Simulation summary

WFeCoSi (F-43m) | LDA | net magnetic moment μ: 0.55 μ_B/atom
silver actinium scandium selenide Ag$_2$AcScSe$_4$ (P2/m, monoclinic) | PBEsol | V/N: 24.0 Å³ per atom